Formula, Symmetry, System, Method, Remark, Result
CaY2ZrAs4, P2/m, "neutral Ca-on-Zr antisite, 32-atom cell", LDA, -, mean density of states in a window of roughly ±0.4 eV centred on EF 0.286 states/eV per atom
monoclinic RhNi3Cu3, Cm, -, PBEsol, -, mean density of states in a window of roughly ±0.4 eV centred on EF 1.048 states/eV per atom; degree of spin polarisation around EF -40.91 %; maximum spin magnetic moment on a single atom 0.772 μB
rhombohedral Ba2SrRuO6, R-3, "oxygen-site sulfur (SO), substitution level 1/18", MS-PBEl, not the ground state, mean density of states in a window of roughly ±0.4 eV centred on EF 0.349 states/eV per atom; degree of spin polarisation around EF 86.66 %; cell spin magnetic moment 6 μB; maximum spin magnetic moment on a single atom 1.397 μB
rhombohedral MgSnIn4S8, R3m, "indium-site thallium (TlIn) (4-fold site), substitution level 1/8", PBEsol, -, mean density of states in a window of roughly ±0.4 eV centred on EF 0.157 states/eV per atom
triclinic Sn3Si5C6Ge2, P1, "silicon-site aluminum (AlSi) (site 5 of 5), substitution level 1/10", r²SCAN+SOC, -, mean density of states in a window of roughly ±0.4 eV centred on EF 0.037 states/eV per atom
hexagonal Mg3Y3AgCuZn, P-6, "neutral copper on the magnesium site (CuMg), supercell of 27 atoms", PBEsol, -, mean density of states in a window of roughly ±0.4 eV centred on EF 0.837 states/eV per atom
A15 Ta3Sn, -, "tantalum-site zinc (ZnTa), substitution level 1/24", PBEsol, -, mean density of states in a window of roughly ±0.4 eV centred on EF 0.817 states/eV per atom
orthorhombic In9Ga2Sn, Pmmm, "neutral missing indium atom (VIn) (site 6 of 6), supercell of 24 atoms", HSE06, -, mean density of states in a window of roughly ±0.4 eV centred on EF 0.409 states/eV per atom
cubic Ta3Mn, Pm-3n, "neutral tantalum on the manganese site (TaMn), supercell of 32 atoms", r²SCAN-L, -, mean density of states in a window of roughly ±0.4 eV centred on EF 1.043 states/eV per atom
SrTiIr, P4/nmm, "Zr substituting for Ti, 1 in 8", r2SCAN, -, mean density of states in a window of roughly ±0.4 eV centred on EF 0.861 states/eV per atom
orthorhombic Ti3NTe, Cmcm, "titanium-site bismuth (BiTi) (site 2 of 2), substitution level 1/18", PBEsol, -, mean density of states in a window of roughly ±0.4 eV centred on EF 0.663 states/eV per atom
tetragonal MnPt9Sn2, P4/mmm, -, r2SCAN, -, mean density of states in a window of roughly ±0.4 eV centred on EF 0.572 states/eV per atom; degree of spin polarisation around EF 11.89 %; maximum spin magnetic moment on a single atom 4.242 μB
trigonal Au7In6Sb2, P-3m1, -, r²SCAN+SOC, -, mean density of states in a window of roughly ±0.4 eV centred on EF 0.372 states/eV per atom
PtB, R-3m, "Cu substituting for Pt, 1 in 14", r²SCAN+rVV10, -, mean density of states in a window of roughly ±0.4 eV centred on EF 0.169 states/eV per atom
orthorhombic Sr3Pd2Cd2, Immm, -, PBEsol, doubtful: it relaxed to a cell whose proportions differ from the given one's by over 8%, mean density of states in a window of roughly ±0.4 eV centred on EF 0.484 states/eV per atom
rhombohedral Sr2Pt6BP, R-3m, -, r2SCAN, -, mean density of states in a window of roughly ±0.4 eV centred on EF 0.348 states/eV per atom